Relaxed structures from a DFT study of S at the coincidence interface of Ru(0001) with TiN(001)

They can include metastable forms and reference structures, such as a clean host or a free molecule. Learned potentials proposed many of the starting structures, and made any amorphous part.

A periodic cell (N44Ru95STi44), relaxed in r2SCAN with the first 38 atoms held:
184
Lattice="-2.7043 9.368 0 -10.8172 0 0 -0.429 -0.5017 21.4518" pbc="T T T"
Ti -2.168 0.465 18.149
N -4.201 0.799 18.135
Ti -6.295 1.341 18.107
N -8.354 1.766 18.148
Ti -3.885 2.95 18.144
N -5.932 3.42 18.097
Ti -7.97 3.885 18.119
Ti -5.561 5.494 18.135
N -7.658 6.037 18.132
Ti -9.691 6.379 18.146
N -5.207 7.596 18.126
Ti -7.274 8.098 18.121
N -9.36 8.602 18.129
N -10.891 -0.011 18.208
Ti -10.409 2.086 18.245
N -1.807 2.53 18.185
N -10.05 4.297 18.181
Ti -12.274 4.745 18.24
N -3.506 5.061 18.154
N -11.797 6.827 18.204
Ti -3.165 7.312 18.187
Ti -11.395 8.887 18.195
Ru -6.598 -0.209 20.249
Ru -7.976 2.171 20.239
Ru -5.228 7.061 20.241
Ru -3.906 0.036 20.282
Ru -2.406 2.287 20.295
Ru -9.383 4.516 20.277
Ru -3.836 4.66 20.254
Ru -7.951 6.779 20.281
Ru -1.024 -0.087 20.388
Ru -5.298 2.245 20.419
Ru -6.622 4.506 20.42
Ru -10.725 6.883 20.445
Ru -9.309 -0.116 20.604
Ru -13.286 6.917 20.571
Ru -10.657 2.24 20.667
Ru -11.979 4.565 20.661
Ru -4.79 1.17 0.986
Ru -2.081 1.17 1.027
Ru -6.153 3.496 1.047
Ru -3.438 3.523 1.042
Ru -7.496 5.829 1.014
Ru -4.793 5.885 1.016
Ru -8.833 8.171 1.001
Ru -6.148 8.226 0.956
Ru -7.464 1.163 1.068
Ru -8.82 3.525 1.122
Ru -10.175 5.869 1.149
Ru -3.459 8.198 1.06
Ru -10.214 1.179 1.205
Ru -11.586 3.509 1.202
Ru -2.121 5.855 1.151
Ru -11.552 8.21 1.186
Ru -6.128 0.38 3.17
Ru -3.437 0.383 3.172
Ru -0.758 0.376 3.23
Ru -7.487 2.722 3.188
Ru -4.784 2.726 3.182
Ru -2.114 2.711 3.213
Ru -8.84 5.072 3.202
Ru -6.131 5.073 3.18
Ru -3.459 5.064 3.202
Ru -10.192 7.419 3.218
Ru -7.482 7.418 3.161
Ru -4.803 7.414 3.175
Ru -8.842 0.398 3.255
Ru -10.194 2.74 3.265
Ru -11.556 5.087 3.258
Ru -12.922 7.416 3.256
Ru -7.496 1.165 5.335
Ru -4.769 1.17 5.296
Ru -6.133 3.5 5.305
Ru -7.492 5.845 5.286
Ru -4.769 5.866 5.344
Ru -8.849 8.191 5.3
Ru -6.116 8.208 5.316
Ru -10.212 1.162 5.383
Ru -2.071 1.164 5.376
Ru -11.564 3.508 5.364
Ru -8.847 3.51 5.355
Ru -3.418 3.516 5.365
Ru -10.201 5.86 5.366
Ru -2.1 5.857 5.376
Ru -11.567 8.202 5.38
Ru -3.44 8.196 5.383
Ru -7.474 7.409 7.327
Ru -6.137 0.375 7.367
Ru -7.51 2.707 7.43
Ru -4.75 2.718 7.447
Ru -8.87 5.061 7.433
Ru -6.118 5.077 7.39
Ru -8.853 0.416 7.548
Ru -3.412 0.39 7.49
Ru -2.074 2.702 7.535
Ru -10.185 2.754 7.519
Ru -11.534 5.086 7.497
Ru -3.442 5.057 7.528
Ru -10.233 7.425 7.47
Ru -4.795 7.4 7.537
Ru -0.722 0.35 7.587
Ru -12.902 7.412 7.563
S -6.11 3.511 9.18
Ru -7.526 5.919 9.353
Ru -8.816 8.166 9.397
Ru -4.804 1.1 9.456
Ru -7.431 1.143 9.58
Ru -11.471 3.568 9.552
Ru -2.016 5.816 9.574
Ru -6.284 8.201 9.603
Ru -10.144 1.296 9.698
Ru -8.817 3.601 9.707
Ru -4.904 5.781 9.712
Ru -3.414 7.994 9.746
Ru -11.528 8.326 9.741
Ru -2.065 1.017 9.763
Ru -3.376 3.428 9.76
Ru -10.168 5.919 9.78
Ti -4.135 0.815 11.828
N -6.326 1.316 11.77
N -3.819 3.053 11.835
Ti -5.882 3.412 11.787
N -8.063 3.838 11.802
N -5.526 5.562 11.808
Ti -7.727 6.033 11.784
Ti -5.155 7.633 11.845
N -7.237 8.133 11.809
Ti -9.439 8.612 11.788
Ti -10.863 0.019 11.866
N -2.102 0.52 11.875
Ti -8.436 1.765 11.855
N -10.471 2.088 11.87
Ti -1.74 2.631 11.86
Ti -10.168 4.243 11.881
Ti -3.424 5.152 11.858
N -9.785 6.356 11.86
Ti -11.844 6.771 11.897
N -3.119 7.315 11.87
N -11.476 8.88 11.867
N -12.204 4.706 11.961
N -4.214 0.875 13.913
Ti -6.301 1.314 13.899
N -8.39 1.719 13.941
Ti -3.839 3.001 13.926
N -5.937 3.424 13.868
Ti -8.027 3.876 13.92
Ti -5.566 5.532 13.909
N -7.654 5.977 13.903
Ti -9.745 6.401 13.947
N -5.195 7.682 13.938
Ti -7.288 8.096 13.922
N -9.371 8.534 13.912
N -10.845 0.016 13.966
Ti -2.115 0.468 13.958
Ti -10.482 2.11 13.981
N -1.748 2.574 13.972
N -10.112 4.267 13.976
Ti -12.202 4.705 14.007
N -3.474 5.134 13.958
N -11.836 6.826 13.973
Ti -3.107 7.29 13.983
Ti -11.465 8.927 13.963
Ti -4.21 0.833 16.017
N -6.299 1.297 16.024
Ti -8.386 1.728 16.048
N -3.842 2.984 16.044
Ti -5.929 3.416 15.986
N -8.021 3.856 16.033
N -5.565 5.543 16.032
Ti -7.65 6.005 16.012
Ti -5.192 7.645 16.042
N -7.285 8.105 16.032
Ti -9.371 8.572 16.034
Ti -10.845 0.027 16.079
N -2.121 0.434 16.061
N -10.48 2.144 16.105
Ti -1.747 2.59 16.097
Ti -10.114 4.245 16.094
N -12.194 4.693 16.12
Ti -3.48 5.116 16.064
N -9.741 6.406 16.058
Ti -11.827 6.813 16.079
N -3.1 7.248 16.089
N -11.465 8.96 16.083

A periodic cell (N44Ru95STi44), relaxed in r2SCAN with the first 38 atoms held:
184
Lattice="-2.7043 9.368 0 -10.8172 0 0 -0.429 -0.5017 21.4518" pbc="T T T"
Ti -2.168 0.465 18.149
N -4.201 0.799 18.135
Ti -6.295 1.341 18.107
N -8.354 1.766 18.148
Ti -3.885 2.95 18.144
N -5.932 3.42 18.097
Ti -7.97 3.885 18.119
Ti -5.561 5.494 18.135
N -7.658 6.037 18.132
Ti -9.691 6.379 18.146
N -5.207 7.596 18.126
Ti -7.274 8.098 18.121
N -9.36 8.602 18.129
N -10.891 -0.011 18.208
Ti -10.409 2.086 18.245
N -1.807 2.53 18.185
N -10.05 4.297 18.181
Ti -12.274 4.745 18.24
N -3.506 5.061 18.154
N -11.797 6.827 18.204
Ti -3.165 7.312 18.187
Ti -11.395 8.887 18.195
Ru -6.598 -0.209 20.249
Ru -7.976 2.171 20.239
Ru -5.228 7.061 20.241
Ru -3.906 0.036 20.282
Ru -2.406 2.287 20.295
Ru -9.383 4.516 20.277
Ru -3.836 4.66 20.254
Ru -7.951 6.779 20.281
Ru -1.024 -0.087 20.388
Ru -5.298 2.245 20.419
Ru -6.622 4.506 20.42
Ru -10.725 6.883 20.445
Ru -9.309 -0.116 20.604
Ru -13.286 6.917 20.571
Ru -10.657 2.24 20.667
Ru -11.979 4.565 20.661
Ru -4.796 1.174 0.988
Ru -2.085 1.174 1.025
Ru -6.157 3.499 1.041
Ru -3.443 3.529 1.04
Ru -7.5 5.832 1.021
Ru -4.798 5.889 1.014
Ru -8.837 8.174 1
Ru -6.153 8.23 0.958
Ru -7.469 1.169 1.067
Ru -8.826 3.531 1.124
Ru -3.463 8.203 1.06
Ru -10.219 1.184 1.204
Ru -11.588 3.514 1.202
Ru -10.181 5.876 1.151
Ru -2.121 5.862 1.151
Ru -11.556 8.214 1.188
Ru -6.138 0.39 3.165
Ru -3.443 0.391 3.172
Ru -0.765 0.387 3.233
Ru -7.497 2.731 3.19
Ru -4.79 2.733 3.179
Ru -2.121 2.72 3.211
Ru -8.849 5.085 3.2
Ru -6.139 5.086 3.178
Ru -3.468 5.075 3.192
Ru -10.202 7.428 3.226
Ru -7.489 7.426 3.16
Ru -4.81 7.428 3.182
Ru -8.851 0.407 3.254
Ru -10.202 2.751 3.264
Ru -11.562 5.094 3.262
Ru -12.93 7.432 3.257
Ru -7.513 1.181 5.333
Ru -4.781 1.177 5.292
Ru -6.146 3.516 5.287
Ru -7.506 5.86 5.3
Ru -4.783 5.881 5.335
Ru -8.856 8.2 5.299
Ru -6.131 8.214 5.322
Ru -10.225 1.18 5.386
Ru -2.083 1.182 5.378
Ru -11.575 3.521 5.367
Ru -8.862 3.533 5.358
Ru -3.421 3.535 5.354
Ru -10.215 5.876 5.371
Ru -2.109 5.875 5.368
Ru -11.574 8.218 5.39
Ru -3.46 8.214 5.387
Ru -6.152 0.388 7.35
Ru -7.522 2.735 7.399
Ru -4.76 2.748 7.379
Ru -6.121 5.073 7.391
Ru -7.493 7.43 7.381
Ru -8.88 0.439 7.544
Ru -3.426 0.396 7.489
Ru -2.089 2.719 7.537
Ru -10.2 2.78 7.534
Ru -11.558 5.113 7.509
Ru -8.882 5.086 7.462
Ru -3.457 5.079 7.504
Ru -10.246 7.445 7.487
Ru -4.813 7.425 7.55
Ru -0.739 0.385 7.595
Ru -12.923 7.442 7.552
S -7.429 5.86 9.181
Ru -4.858 1.211 9.417
Ru -6.113 3.437 9.36
Ru -8.865 8.275 9.409
Ru -7.412 1.188 9.544
Ru -11.502 3.612 9.575
Ru -2.046 5.873 9.563
Ru -6.266 8.221 9.629
Ru -10.172 1.376 9.735
Ru -8.76 3.583 9.697
Ru -4.933 5.803 9.721
Ru -10.28 5.959 9.741
Ru -3.442 8.06 9.733
Ru -2.102 1.032 9.757
Ru -3.468 3.44 9.758
Ru -11.559 8.327 9.769
Ti -4.149 0.791 11.802
N -6.322 1.275 11.82
N -3.796 3.039 11.85
Ti -5.84 3.394 11.796
N -8.051 3.832 11.798
Ti -3.423 5.153 11.84
N -5.523 5.56 11.819
Ti -7.684 5.975 11.822
N -9.757 6.346 11.831
N -7.243 8.094 11.766
Ti -9.445 8.584 11.816
Ti -10.854 0.01 11.873
N -2.105 0.514 11.875
Ti -8.422 1.746 11.852
N -10.46 2.075 11.867
Ti -1.742 2.617 11.866
Ti -10.146 4.242 11.877
N -12.187 4.683 11.94
Ti -11.834 6.76 11.894
N -3.11 7.306 11.867
Ti -5.145 7.629 11.861
N -11.476 8.877 11.875
N -4.209 0.859 13.909
Ti -6.296 1.298 13.922
N -8.385 1.71 13.943
Ti -3.826 2.989 13.94
N -5.929 3.415 13.899
Ti -8.012 3.852 13.912
Ti -5.547 5.522 13.929
N -7.648 5.967 13.879
Ti -9.74 6.386 13.935
N -5.191 7.675 13.941
Ti -7.285 8.088 13.904
N -9.366 8.517 13.919
N -10.844 0.009 13.967
Ti -2.118 0.462 13.958
Ti -10.478 2.108 13.979
N -1.741 2.566 13.972
N -10.104 4.257 13.967
Ti -12.199 4.692 13.999
N -3.462 5.124 13.956
N -11.829 6.815 13.973
Ti -3.099 7.28 13.98
Ti -11.464 8.919 13.965
Ti -4.207 0.824 16.021
N -6.296 1.29 16.032
N -3.841 2.979 16.047
Ti -5.927 3.414 16.005
N -8.018 3.85 16.033
N -5.561 5.539 16.036
Ti -7.649 6.002 15.988
Ti -5.191 7.644 16.04
N -7.283 8.1 16.027
Ti -9.37 8.559 16.032
Ti -10.842 0.021 16.079
N -2.118 0.43 16.061
Ti -8.388 1.726 16.052
N -10.478 2.14 16.104
Ti -1.743 2.585 16.095
Ti -10.109 4.246 16.09
N -12.19 4.689 16.115
Ti -3.476 5.115 16.067
N -9.739 6.401 16.056
Ti -11.824 6.805 16.079
N -3.097 7.244 16.089
N -11.463 8.955 16.084

A periodic cell (N44Ru95STi44), relaxed in r2SCAN with the first 38 atoms held:
184
Lattice="-2.7043 9.368 0 -10.8172 0 0 -0.429 -0.5017 21.4518" pbc="T T T"
Ti -2.168 0.465 18.149
N -4.201 0.799 18.135
Ti -6.295 1.341 18.107
N -8.354 1.766 18.148
Ti -3.885 2.95 18.144
N -5.932 3.42 18.097
Ti -7.97 3.885 18.119
Ti -5.561 5.494 18.135
N -7.658 6.037 18.132
Ti -9.691 6.379 18.146
N -5.207 7.596 18.126
Ti -7.274 8.098 18.121
N -9.36 8.602 18.129
N -10.891 -0.011 18.208
Ti -10.409 2.086 18.245
N -1.807 2.53 18.185
N -10.05 4.297 18.181
Ti -12.274 4.745 18.24
N -3.506 5.061 18.154
N -11.797 6.827 18.204
Ti -3.165 7.312 18.187
Ti -11.395 8.887 18.195
Ru -6.598 -0.209 20.249
Ru -7.976 2.171 20.239
Ru -5.228 7.061 20.241
Ru -3.906 0.036 20.282
Ru -2.406 2.287 20.295
Ru -9.383 4.516 20.277
Ru -3.836 4.66 20.254
Ru -7.951 6.779 20.281
Ru -1.024 -0.087 20.388
Ru -5.298 2.245 20.419
Ru -6.622 4.506 20.42
Ru -10.725 6.883 20.445
Ru -9.309 -0.116 20.604
Ru -13.286 6.917 20.571
Ru -10.657 2.24 20.667
Ru -11.979 4.565 20.661
Ru -4.796 1.179 0.989
Ru -2.087 1.178 1.025
Ru -6.161 3.504 1.041
Ru -3.446 3.534 1.038
Ru -7.503 5.837 1.012
Ru -4.799 5.896 1.012
Ru -8.84 8.18 1.009
Ru -6.158 8.234 0.96
Ru -7.471 1.174 1.068
Ru -8.831 3.537 1.124
Ru -3.463 8.21 1.061
Ru -10.221 1.187 1.207
Ru -11.591 3.518 1.202
Ru -10.183 5.881 1.15
Ru -2.122 5.865 1.152
Ru -11.562 8.221 1.19
Ru -6.139 0.401 3.168
Ru -3.448 0.404 3.179
Ru -0.769 0.399 3.244
Ru -7.502 2.741 3.189
Ru -4.794 2.745 3.182
Ru -2.125 2.729 3.211
Ru -8.853 5.091 3.204
Ru -6.14 5.094 3.18
Ru -3.473 5.083 3.192
Ru -10.205 7.44 3.218
Ru -7.495 7.437 3.162
Ru -4.817 7.439 3.17
Ru -8.861 0.416 3.261
Ru -10.21 2.757 3.269
Ru -11.566 5.101 3.261
Ru -12.936 7.441 3.258
Ru -7.521 1.194 5.327
Ru -4.784 1.194 5.297
Ru -6.153 3.53 5.292
Ru -7.515 5.871 5.283
Ru -4.776 5.907 5.338
Ru -8.868 8.215 5.31
Ru -6.147 8.229 5.322
Ru -10.233 1.194 5.398
Ru -2.103 1.193 5.388
Ru -11.583 3.532 5.377
Ru -8.874 3.541 5.359
Ru -3.429 3.55 5.358
Ru -10.221 5.893 5.364
Ru -2.111 5.884 5.366
Ru -11.581 8.233 5.392
Ru -3.464 8.231 5.388
Ru -6.122 5.12 7.333
Ru -6.159 0.436 7.373
Ru -7.541 2.743 7.399
Ru -4.774 2.772 7.398
Ru -8.894 5.096 7.431
Ru -7.503 7.429 7.376
Ru -3.457 0.407 7.528
Ru -10.229 2.8 7.548
Ru -11.56 5.13 7.513
Ru -3.454 5.102 7.51
Ru -10.246 7.46 7.504
Ru -4.836 7.457 7.515
Ru -0.77 0.396 7.607
Ru -8.895 0.457 7.553
Ru -2.106 2.736 7.55
Ru -12.928 7.462 7.551
S -8.93 8.358 9.229
Ru -6.179 3.579 9.334
Ru -7.465 5.783 9.353
Ru -4.846 1.298 9.473
Ru -7.456 1.266 9.562
Ru -11.509 3.672 9.613
Ru -2.037 5.909 9.566
Ru -10.238 1.346 9.734
Ru -3.492 3.477 9.732
Ru -8.752 3.579 9.733
Ru -4.905 5.847 9.704
Ru -10.157 5.924 9.748
Ru -3.424 8.117 9.706
Ru -6.54 8.212 9.72
Ru -2.161 1.001 9.787
Ru -11.654 8.342 9.761
Ti -4.145 0.789 11.843
N -6.309 1.244 11.759
Ti -1.743 2.593 11.85
N -3.792 3.04 11.847
Ti -5.843 3.328 11.751
N -8.061 3.792 11.829
N -5.49 5.569 11.813
Ti -7.652 5.991 11.792
N -9.739 6.352 11.83
Ti -5.136 7.649 11.821
N -7.236 8.089 11.807
Ti -9.431 8.531 11.8
Ti -10.83 -0.012 11.896
N -2.097 0.494 11.881
Ti -8.432 1.717 11.858
N -10.463 2.06 11.871
Ti -10.134 4.231 11.885
N -12.173 4.669 11.904
Ti -3.416 5.156 11.86
Ti -11.815 6.749 11.899
N -3.093 7.293 11.869
N -11.464 8.863 11.869
N -4.205 0.855 13.92
Ti -6.295 1.28 13.909
N -8.378 1.694 13.942
Ti -3.825 2.991 13.94
N -5.924 3.405 13.886
Ti -8.001 3.844 13.914
Ti -5.549 5.514 13.908
N -7.635 5.954 13.901
Ti -9.721 6.375 13.943
N -5.18 7.668 13.934
Ti -7.264 8.074 13.932
N -9.358 8.51 13.891
N -10.836 -0.001 13.976
Ti -2.113 0.454 13.956
Ti -10.475 2.103 13.983
N -1.738 2.559 13.966
N -10.098 4.249 13.972
Ti -12.189 4.679 13.99
N -3.456 5.118 13.955
N -11.819 6.804 13.969
Ti -3.102 7.27 13.98
Ti -11.448 8.902 13.962
Ti -4.206 0.825 16.016
N -6.294 1.287 16.026
N -3.838 2.976 16.045
Ti -5.922 3.405 16.009
N -8.013 3.845 16.032
N -5.559 5.535 16.031
Ti -7.645 5.995 16.01
Ti -5.189 7.641 16.044
N -7.277 8.094 16.032
Ti -9.366 8.556 16.013
Ti -10.836 0.015 16.079
N -2.114 0.426 16.061
Ti -8.385 1.718 16.05
N -10.475 2.135 16.105
Ti -1.741 2.582 16.095
Ti -10.108 4.243 16.091
N -12.187 4.684 16.111
Ti -3.472 5.11 16.061
N -9.735 6.396 16.057
Ti -11.819 6.8 16.073
N -3.093 7.239 16.089
N -11.46 8.95 16.083

A periodic cell (N44Ru95STi44), relaxed in r2SCAN with the first 38 atoms held:
184
Lattice="-2.7043 9.368 0 -10.8172 0 0 -0.429 -0.5017 21.4518" pbc="T T T"
Ti -2.168 0.465 18.149
N -4.201 0.799 18.135
Ti -6.295 1.341 18.107
N -8.354 1.766 18.148
Ti -3.885 2.95 18.144
N -5.932 3.42 18.097
Ti -7.97 3.885 18.119
Ti -5.561 5.494 18.135
N -7.658 6.037 18.132
Ti -9.691 6.379 18.146
N -5.207 7.596 18.126
Ti -7.274 8.098 18.121
N -9.36 8.602 18.129
N -10.891 -0.011 18.208
Ti -10.409 2.086 18.245
N -1.807 2.53 18.185
N -10.05 4.297 18.181
Ti -12.274 4.745 18.24
N -3.506 5.061 18.154
N -11.797 6.827 18.204
Ti -3.165 7.312 18.187
Ti -11.395 8.887 18.195
Ru -6.598 -0.209 20.249
Ru -7.976 2.171 20.239
Ru -5.228 7.061 20.241
Ru -3.906 0.036 20.282
Ru -2.406 2.287 20.295
Ru -9.383 4.516 20.277
Ru -3.836 4.66 20.254
Ru -7.951 6.779 20.281
Ru -1.024 -0.087 20.388
Ru -5.298 2.245 20.419
Ru -6.622 4.506 20.42
Ru -10.725 6.883 20.445
Ru -9.309 -0.116 20.604
Ru -13.286 6.917 20.571
Ru -10.657 2.24 20.667
Ru -11.979 4.565 20.661
Ru -4.78 1.168 0.994
Ru -2.068 1.165 1.028
Ru -6.143 3.491 1.045
Ru -3.426 3.517 1.039
Ru -7.487 5.825 1.018
Ru -4.781 5.879 1.013
Ru -8.823 8.162 1
Ru -6.139 8.22 0.956
Ru -7.454 1.155 1.073
Ru -8.809 3.517 1.121
Ru -10.165 5.864 1.15
Ru -3.449 8.193 1.062
Ru -10.201 1.172 1.208
Ru -11.576 3.504 1.203
Ru -2.105 5.853 1.156
Ru -11.539 8.205 1.187
Ru -6.107 0.368 3.168
Ru -3.413 0.374 3.172
Ru -0.734 0.365 3.233
Ru -7.467 2.71 3.188
Ru -4.761 2.713 3.185
Ru -2.091 2.697 3.221
Ru -8.82 5.061 3.201
Ru -6.109 5.064 3.18
Ru -3.438 5.05 3.195
Ru -10.173 7.409 3.227
Ru -7.46 7.406 3.166
Ru -4.779 7.403 3.18
Ru -8.818 0.384 3.259
Ru -10.175 2.731 3.27
Ru -11.533 5.071 3.266
Ru -12.897 7.406 3.259
Ru -7.462 1.147 5.344
Ru -4.738 1.145 5.309
Ru -6.109 3.479 5.292
Ru -7.465 5.832 5.29
Ru -4.726 5.858 5.337
Ru -8.814 8.167 5.3
Ru -6.089 8.188 5.309
Ru -10.173 1.146 5.389
Ru -2.035 1.151 5.384
Ru -11.534 3.489 5.376
Ru -8.811 3.486 5.36
Ru -3.387 3.502 5.365
Ru -10.178 5.848 5.373
Ru -2.06 5.84 5.384
Ru -11.53 8.179 5.394
Ru -3.401 8.176 5.383
Ru -6.067 5.057 7.327
Ru -6.108 0.329 7.392
Ru -7.469 2.688 7.431
Ru -4.726 2.712 7.429
Ru -8.838 5.04 7.424
Ru -7.439 7.382 7.351
Ru -3.353 0.347 7.496
Ru -10.137 2.723 7.517
Ru -2.039 2.681 7.545
Ru -11.497 5.048 7.52
Ru -3.403 5.036 7.528
Ru -10.179 7.406 7.514
Ru -4.747 7.395 7.535
Ru -0.665 0.33 7.58
Ru -8.792 0.394 7.557
Ru -12.852 7.366 7.597
S -4.73 1.127 9.205
Ru -7.427 5.796 9.336
Ru -6.138 3.581 9.363
Ru -8.771 8.104 9.473
Ru -11.433 3.495 9.565
Ru -1.974 5.707 9.65
Ru -6.178 8.108 9.595
Ru -7.282 1.211 9.673
Ru -10.056 1.264 9.675
Ru -3.45 3.387 9.748
Ru -8.706 3.535 9.747
Ru -4.883 5.814 9.704
Ru -10.108 5.911 9.745
Ru -11.45 8.277 9.744
Ru -1.921 1.027 9.773
Ru -3.347 7.988 9.752
Ti -4.172 0.851 11.724
Ti -7.756 6.08 11.737
N -6.367 1.315 11.792
N -3.852 3.044 11.83
Ti -5.926 3.431 11.794
N -8.108 3.834 11.833
N -5.538 5.602 11.823
N -7.291 8.166 11.759
Ti -9.464 8.625 11.834
Ti -10.887 0.053 11.872
N -2.128 0.54 11.857
Ti -8.474 1.744 11.867
N -10.502 2.113 11.889
Ti -1.765 2.645 11.867
Ti -10.183 4.239 11.889
N -12.246 4.746 11.875
Ti -3.47 5.157 11.854
N -9.804 6.357 11.856
Ti -11.865 6.81 11.89
N -3.137 7.34 11.877
Ti -5.165 7.659 11.858
N -11.499 8.903 11.876
Ti -2.153 0.485 13.937
N -4.236 0.881 13.868
Ti -6.327 1.327 13.927
Ti -3.86 2.998 13.93
N -5.959 3.439 13.896
Ti -8.043 3.884 13.913
Ti -5.591 5.546 13.916
N -7.671 5.992 13.894
Ti -9.757 6.397 13.949
N -5.218 7.702 13.934
Ti -7.303 8.131 13.9
N -9.391 8.543 13.924
N -10.868 0.029 13.97
N -8.413 1.727 13.953
Ti -10.499 2.128 13.989
N -1.772 2.591 13.966
N -10.135 4.279 13.971
Ti -12.226 4.728 13.988
N -3.493 5.144 13.953
N -11.852 6.835 13.968
Ti -3.124 7.303 13.98
Ti -11.487 8.93 13.971
Ti -4.219 0.838 16.004
N -6.307 1.302 16.03
N -3.852 2.988 16.042
Ti -5.939 3.426 16.001
N -8.029 3.862 16.032
N -5.576 5.55 16.033
Ti -7.658 6.017 16.018
Ti -5.203 7.655 16.036
N -7.294 8.112 16.024
Ti -9.376 8.57 16.03
Ti -10.859 0.035 16.081
N -2.131 0.44 16.055
Ti -8.397 1.729 16.053
N -10.492 2.151 16.109
Ti -1.76 2.594 16.088
Ti -10.126 4.254 16.09
N -12.205 4.699 16.108
Ti -3.487 5.117 16.058
N -9.749 6.411 16.057
Ti -11.838 6.818 16.075
N -3.11 7.254 16.087
N -11.475 8.964 16.086

A periodic cell (N44Ru95STi44), relaxed in r2SCAN with the first 38 atoms held:
184
Lattice="-2.7043 9.368 0 -10.8172 0 0 -0.429 -0.5017 21.4518" pbc="T T T"
Ti -2.168 0.465 18.149
N -4.201 0.799 18.135
Ti -6.295 1.341 18.107
N -8.354 1.766 18.148
Ti -3.885 2.95 18.144
N -5.932 3.42 18.097
Ti -7.97 3.885 18.119
Ti -5.561 5.494 18.135
N -7.658 6.037 18.132
Ti -9.691 6.379 18.146
N -5.207 7.596 18.126
Ti -7.274 8.098 18.121
N -9.36 8.602 18.129
N -10.891 -0.011 18.208
Ti -10.409 2.086 18.245
N -1.807 2.53 18.185
N -10.05 4.297 18.181
Ti -12.274 4.745 18.24
N -3.506 5.061 18.154
N -11.797 6.827 18.204
Ti -3.165 7.312 18.187
Ti -11.395 8.887 18.195
Ru -6.598 -0.209 20.249
Ru -7.976 2.171 20.239
Ru -5.228 7.061 20.241
Ru -3.906 0.036 20.282
Ru -2.406 2.287 20.295
Ru -9.383 4.516 20.277
Ru -3.836 4.66 20.254
Ru -7.951 6.779 20.281
Ru -1.024 -0.087 20.388
Ru -5.298 2.245 20.419
Ru -6.622 4.506 20.42
Ru -10.725 6.883 20.445
Ru -9.309 -0.116 20.604
Ru -13.286 6.917 20.571
Ru -10.657 2.24 20.667
Ru -11.979 4.565 20.661
Ru -4.794 1.175 0.986
Ru -2.083 1.176 1.025
Ru -6.156 3.5 1.04
Ru -3.442 3.529 1.039
Ru -7.501 5.833 1.012
Ru -4.796 5.891 1.007
Ru -8.835 8.175 1
Ru -6.151 8.231 0.955
Ru -7.468 1.168 1.067
Ru -8.825 3.532 1.12
Ru -10.178 5.876 1.146
Ru -2.122 5.86 1.15
Ru -3.458 8.208 1.064
Ru -10.218 1.185 1.203
Ru -11.587 3.517 1.204
Ru -11.555 8.219 1.186
Ru -6.132 0.391 3.165
Ru -3.439 0.397 3.172
Ru -0.763 0.392 3.234
Ru -7.492 2.735 3.181
Ru -4.787 2.736 3.179
Ru -2.117 2.724 3.209
Ru -8.844 5.087 3.195
Ru -6.133 5.089 3.177
Ru -3.467 5.076 3.196
Ru -12.93 7.431 3.248
Ru -10.196 7.434 3.216
Ru -7.484 7.432 3.161
Ru -4.807 7.429 3.167
Ru -8.851 0.411 3.252
Ru -10.205 2.752 3.263
Ru -11.56 5.093 3.256
Ru -7.507 1.181 5.325
Ru -4.772 1.181 5.294
Ru -8.863 3.528 5.344
Ru -6.146 3.521 5.285
Ru -7.504 5.86 5.281
Ru -4.778 5.892 5.335
Ru -8.859 8.203 5.301
Ru -6.115 8.224 5.319
Ru -10.221 1.184 5.385
Ru -2.076 1.187 5.389
Ru -11.574 3.526 5.379
Ru -3.418 3.531 5.355
Ru -10.21 5.882 5.357
Ru -2.103 5.875 5.367
Ru -11.558 8.226 5.371
Ru -3.449 8.215 5.385
Ru -7.483 7.43 7.338
Ru -6.146 0.403 7.354
Ru -7.524 2.736 7.388
Ru -4.768 2.746 7.39
Ru -8.892 5.081 7.428
Ru -6.13 5.099 7.36
Ru -3.417 0.401 7.5
Ru -10.211 2.782 7.538
Ru -11.537 5.113 7.514
Ru -3.491 5.054 7.538
Ru -4.803 7.436 7.549
Ru -12.899 7.474 7.514
Ru -10.233 7.45 7.487
Ru -8.869 0.439 7.565
Ru -0.727 0.367 7.606
Ru -2.091 2.714 7.559
S -2.179 5.817 9.233
Ru -6.156 3.519 9.331
Ru -7.513 5.886 9.328
Ru -4.84 1.204 9.43
Ru -8.812 8.25 9.38
Ru -7.398 1.227 9.551
Ru -11.496 3.612 9.612
Ru -6.281 8.182 9.622
Ru -10.185 1.376 9.73
Ru -8.77 3.604 9.695
Ru -2.054 0.989 9.785
Ru -3.505 3.389 9.773
Ru -5.019 5.799 9.752
Ru -10.064 5.965 9.777
Ru -3.349 7.935 9.783
Ru -11.442 8.414 9.809
Ti -4.145 0.792 11.826
N -6.324 1.28 11.812
Ti -5.847 3.379 11.768
N -8.074 3.814 11.82
N -5.513 5.57 11.839
Ti -7.693 6.019 11.792
N -7.229 8.117 11.807
Ti -9.426 8.584 11.81
Ti -10.855 0.004 11.857
N -2.095 0.506 11.883
Ti -8.429 1.753 11.858
N -10.461 2.071 11.87
Ti -1.75 2.617 11.864
N -3.803 3.032 11.86
Ti -10.155 4.248 11.881
N -12.2 4.688 11.949
Ti -3.412 5.147 11.862
N -9.762 6.346 11.858
Ti -11.867 6.744 11.852
N -3.087 7.27 11.866
Ti -5.139 7.641 11.858
N -11.465 8.88 11.883
N -4.207 0.862 13.917
Ti -6.3 1.304 13.927
N -8.385 1.709 13.945
Ti -3.829 2.988 13.943
N -5.932 3.417 13.895
Ti -8.015 3.867 13.92
N -3.467 5.12 13.947
Ti -5.556 5.519 13.917
N -7.646 5.969 13.906
Ti -9.741 6.394 13.94
N -11.824 6.813 13.948
N -5.183 7.675 13.94
Ti -7.279 8.086 13.931
N -9.365 8.522 13.92
Ti -11.458 8.909 13.946
N -10.839 0.005 13.961
Ti -2.11 0.463 13.963
Ti -10.478 2.097 13.98
N -1.74 2.564 13.972
N -10.106 4.254 13.97
Ti -12.184 4.681 14.007
Ti -3.095 7.283 13.992
Ti -4.206 0.825 16.021
N -6.297 1.292 16.033
N -3.84 2.979 16.048
Ti -5.927 3.411 16.01
N -8.017 3.851 16.036
N -5.561 5.537 16.036
Ti -7.647 6.001 16.014
Ti -5.187 7.644 16.043
N -7.283 8.099 16.036
Ti -9.368 8.564 16.035
Ti -10.843 0.014 16.079
N -2.116 0.429 16.064
Ti -8.389 1.729 16.052
N -10.476 2.137 16.106
Ti -1.739 2.585 16.095
Ti -10.113 4.245 16.091
N -12.192 4.69 16.122
Ti -3.47 5.115 16.055
N -9.739 6.402 16.055
Ti -11.827 6.799 16.073
N -3.094 7.242 16.09
N -11.463 8.954 16.078
